Computed values

crystal & space group & theory & formation enthalpy [eV atom⁻¹] \\
\hline
Ge$_{4}$La$_{2}$Zr$_{3}$ & P2$_{1}$/c & DFT-r2SCAN & -0.94 \\
As$_{2}$NbNi$_{4}$ & P4$_{2}$/mnm & DFT-r2SCAN & -0.34 \\
Pd$_{2}$V & Immm & DFT-r2SCAN & -0.31 \\
Al$_{7}$In$_{24}$P$_{32}$Sb & P$\bar{4}$3m & HSEsol & -0.36 \\